Calculated properties

At the PBE level, In2AlP2As (P3m1) (on the lattice of In2AlP2Sb) (remark: doubtful: the gap is so narrow that the bands may be crossed or inverted) shows a computed lowest direct bandgap of 0.039 eV.

At the PBEsol level, monoclinic aluminum niobate (-4.5% biaxial strain in (001), no Poisson relaxation) shows a computed lowest direct bandgap of 3.810 eV.